Computed values

Compound & Case & Method & Result \\
\hline
second transition state in the aqueous cleavage of the Ge-Cl bond of Ge(OH)3-Cl by acid hydrolysis with H3O⁺ & 3 further explicit waters, etchant at 1 mol/L, associative path; at this point: 2 H transfers & ωB97M-V/SMD//B3LYP-D4 & Ge-Cl Wiberg bond order (bond to the leaving group) 0.55; intrinsic atomic orbital charge on the central Ge 1.64 e; intrinsic atomic orbital charge on the leaving Cl -0.55 e \\
first transition state in the aqueous cleavage of the Ge-Cl bond of Ge(OH)3-Cl by water & 3 further explicit waters, in pure water, associative path; at this point: Ge-O forms & ωB97M-V/SMD//B3LYP-D4 & Ge-Cl Wiberg bond order (bond to the leaving group) 0.79; intrinsic atomic orbital charge on the central Ge 1.61 e; intrinsic atomic orbital charge on the leaving Cl -0.39 e; Ge-O Wiberg bond order (forming bond) 0.13 \\